{"formula": "SiO2(101) (α-cristobalite) terminated by 2.4 OH and 2.4 trimethylsilyloxy groups per nm²", "case": "band of the antisymmetric C-H stretch of CH3 bonded to Si (4 modes per cell) at the reacting site before the step O-H* + SiMe3(NMe2) → O-SiMe3* + HNMe2, slab model with a cell area of 1.6 nm²", "xc": "r²SCAN+rVV10", "remark": "such values missed their lab check in r2SCAN+rVV10; one of several forms of this termination", "ω_harm (intensity-weighted mean) [cm^-1]": 3103, "fundamental frequency in the Morse oscillator model [cm^-1]": 2977, "vibrational wavenumber in the harmonic approximation with hydrogen exchanged for deuterium [cm^-1]": 2294}